Task: estimate the r²SCAN result for an O atom (bonded to 1 Ga and 2 Zn; 3.86 Å from the defect) at interstitial H (charge +1; as a hydroxyl; nearest metals Zn at 2.4 Å, Zn at 2.6 Å, Zn at 2.6 Å, Zn at 3.0 Å and Ga at 3.0 Å) in Ga-Zn-O in the amorphous phase (Ga:Zn at. ratio 1:5) (remark: not checked against measurements; a learned potential made the glass; without the cell's charged background, about 0.2 eV higher per unit of positive charge; with the core hole its sign may differ).
Answer: initial-state O 1s binding-energy shift (relative to its element's mean in the defect-free film) -0.32 eV and initial-state O 1s binding-energy shift (relative to the same atom without the defect) 0.03 eV

Task: estimate the CCSD(T)//ωB97X-D3(BJ) result for the gas-phase dissociation AsMe2(iPr) → AsMe(iPr) + CH3 (remark: not checked against measurements).
Answer: bond dissociation energy at 0 K 2.78 eV

Q: What does PW6B95-D3(BJ)//ωB97X-D3(BJ) give for RhCl(PF3) + H2 → RhH2Cl(PF3) (gas phase, oxidative addition) (remark: the same calculation in ωB97M-V missed its lab check on transition metals' reaction enthalpies)?
A: The reaction enthalpy at 298 K is -112.3 kJ/mol.

Task: estimate the r²SCAN result for dissolved Si in RuAl in Pm-3m (rich limits set by the pure elements or spontaneous vacancies, ignoring other compounds) (remark: this method missed its lab check; this route is in doubt).
Answer: equilibrium activation energy of diffusion by Ru vacancies, from its most stable site (Ru-rich) 5.28 eV, equilibrium activation energy of diffusion by Al vacancies, from its most stable site (Ru-rich) 5.61 eV, equilibrium activation energy of diffusion by Ru vacancies, from its most stable site (Al-rich) 1.41 eV and equilibrium activation energy of diffusion by Al vacancies, from its most stable site (Al-rich) 7.42 eV